{"compound": "KTl2AlF6", "space_group": "Fm-3m, no. 225", "method": "GLLB-SC", "computed offset of the lowest direct bandgap above the fundamental bandgap with the GLLB-SC functional [eV]": 0.00}
{"compound": "CsAg3TiS4", "space_group": "P-43m", "method": "GLLB-SC", "computed offset of the lowest direct bandgap above the fundamental bandgap with the GLLB-SC functional [eV]": 0.68}
{"compound": "HgPtSe3", "space_group": "R-3, no. 148", "method": "GLLB-SC", "computed offset of the lowest direct bandgap above the fundamental bandgap with the GLLB-SC functional [eV]": 0.25}
{"compound": "BeGaAsTe", "space_group": "P1", "method": "GLLB-SC", "computed offset of the lowest direct bandgap above the fundamental bandgap with the GLLB-SC functional [eV]": 0.04}
{"compound": "Ba2AgReO6", "space_group": "Fm-3m", "method": "GLLB-SC", "computed offset of the lowest direct bandgap above the fundamental bandgap with the GLLB-SC functional [eV]": 0.08}
{"compound": "LiMg3S2Br3", "space_group": "P3m1, no. 156", "method": "GLLB-SC", "computed offset of the lowest direct bandgap above the fundamental bandgap with the GLLB-SC functional [eV]": 0.00}
{"compound": "Cs4Ge3Br12", "space_group": "R-3m, no. 166", "method": "GLLB-SC", "computed offset of the lowest direct bandgap above the fundamental bandgap with the GLLB-SC functional [eV]": 0.07}